{"compound": "trigonal PtCuAl", "space_group": "P-3m1, trigonal", "system": "neutral copper vacancy (site 2 of 2), 36-atom cell", "method": "EV93", "density of electronic states g(E) within roughly 0.4 eV on either side of the Fermi level [states/eV per atom]": 0.340}
{"compound": "Mg2In9Sn", "space_group": "P4/mmm", "method": "r²SCAN+D3(BJ)-ATM", "density of electronic states g(E) within roughly 0.4 eV on either side of the Fermi level [states/eV per atom]": 0.401}
{"compound": "ε-dititanium nitride", "method": "LDA", "density of electronic states g(E) within roughly 0.4 eV on either side of the Fermi level [states/eV per atom]": 0.528}
{"compound": "trigonal Fe2Co5Ni3", "space_group": "P3m1, trigonal", "method": "v2-sregTM", "density of electronic states g(E) within roughly 0.4 eV on either side of the Fermi level [states/eV per atom]": 1.058, "spin polarization near EF [%]": -56.24, "largest on-site spin moment [Bohr magnetons]": 2.446}
{"compound": "hexagonal Co3Si", "space_group": "P63/mmc, hexagonal", "system": "gallium on the silicon site, 1 in 6", "method": "r2SCAN", "density of electronic states g(E) within roughly 0.4 eV on either side of the Fermi level [states/eV per atom]": 0.921, "spin polarization near EF [%]": -60.93, "net spin magnetization integrated over the cell [Bohr magnetons]": 23.74, "largest on-site spin moment [Bohr magnetons]": 1.442}
{"compound": "L12 Pt3Sn", "system": "beryllium on the platinum site, 8.33% Be", "method": "v2-sregTM", "density of electronic states g(E) within roughly 0.4 eV on either side of the Fermi level [states/eV per atom]": 0.351}
{"compound": "hexagonal Ta2RuFe3", "space_group": "P63/mmc, hexagonal", "system": "neutral iron vacancy, 36-atom cell", "method": "PBEsol", "remark": "doubtful", "density of electronic states g(E) within roughly 0.4 eV on either side of the Fermi level [states/eV per atom]": 1.172, "spin polarization near EF [%]": -3.82, "net spin magnetization integrated over the cell [Bohr magnetons]": 7.297, "largest on-site spin moment [Bohr magnetons]": 1.175}
{"compound": "TaNb3Ir2Al6", "space_group": "P3m1", "method": "r2SCAN", "density of electronic states g(E) within roughly 0.4 eV on either side of the Fermi level [states/eV per atom]": 0.511, "mixing enthalpy with respect to P63/mmc Ta2IrAl3 and P63/mmc Nb2IrAl3 [meV/atom]": 0.933}
{"compound": "cubic Lu4Ru7Ge6", "space_group": "Im-3m, cubic", "system": "neutral ruthenium on the lutetium site, 34-atom cell", "method": "r2SCAN", "density of electronic states g(E) within roughly 0.4 eV on either side of the Fermi level [states/eV per atom]": 0.685}
{"compound": "orthorhombic Zr3Ni", "space_group": "Cmcm, orthorhombic", "system": "copper on the nickel site, 1 in 6", "method": "PBEsol", "density of electronic states g(E) within roughly 0.4 eV on either side of the Fermi level [states/eV per atom]": 1.068}
{"compound": "hexagonal Zr5AlC2", "space_group": "P-6m2, hexagonal", "system": "neutral carbon vacancy, 32-atom cell", "method": "PBEsol", "density of electronic states g(E) within roughly 0.4 eV on either side of the Fermi level [states/eV per atom]": 0.702}
{"compound": "La2YSb2", "space_group": "P4/mbm", "method": "LDA", "density of electronic states g(E) within roughly 0.4 eV on either side of the Fermi level [states/eV per atom]": 0.961}
{"compound": "orthorhombic UWB4", "space_group": "Cmmm, orthorhombic", "system": "hafnium on the uranium site, 1 in 4", "method": "LDA", "density of electronic states g(E) within roughly 0.4 eV on either side of the Fermi level [states/eV per atom]": 0.693, "largest on-site spin moment [Bohr magnetons]": 0.000}
{"compound": "D024 TiPt3", "system": "vanadium on the titanium site (site 2 of 2), 1 in 8", "method": "PBEsol", "density of electronic states g(E) within roughly 0.4 eV on either side of the Fermi level [states/eV per atom]": 0.638, "spin polarization near EF [%]": 19.66, "net spin magnetization integrated over the cell [Bohr magnetons]": 1.378, "largest on-site spin moment [Bohr magnetons]": 1.284}
{"compound": "trigonal Mo3RuFe8", "space_group": "P3m1, trigonal", "system": "neutral iron vacancy (site 4 of 4), 36-atom cell", "method": "PBEsol", "density of electronic states g(E) within roughly 0.4 eV on either side of the Fermi level [states/eV per atom]": 1.259, "spin polarization near EF [%]": 6.22, "net spin magnetization integrated over the cell [Bohr magnetons]": 16.94, "largest on-site spin moment [Bohr magnetons]": 1.198}
{"compound": "cubic HfRu2Ge", "space_group": "Fm-3m, cubic", "system": "lead on the germanium site, 1 in 8", "method": "r2SCAN", "density of electronic states g(E) within roughly 0.4 eV on either side of the Fermi level [states/eV per atom]": 0.197}